Simulation summary

We ran HISS on FeNb2O6 (iron(II) niobate) (C2/m) and found that its calculated band-gap energy is 4.20 eV. Experiment gives FeNb2O6 (columbite, Pbcn) a band gap of 2.08 eV (Fe2+ to Nb5+ charge transfer). We ran DFT-PBEsol on the AuScY2 (0 1 0) surface (Imm2) (thickness t = 7.6 Å) and found that its calculated band-gap energy is 0.00 eV. We ran DFT (LDA) on ZrHfSSe3 (Cm) and found that its calculated band-gap energy is 0.33 eV. We ran HSE12s+SOC on ordered In0.875Ga0.125Se (Cm) and found that its calculated band-gap energy is 1.20 eV.